Simulation summary

crystal	method	remark	height of the Au atom above the outermost atomic plane (q = -1) [Å]	Bader charge of the Au atom in charge state -1 [e]
an adatom of Au on free-standing monolayer 1T-ZrS2	DFT-HSE06	such sites, shapes and spins missed their lab check	0.53	-0.10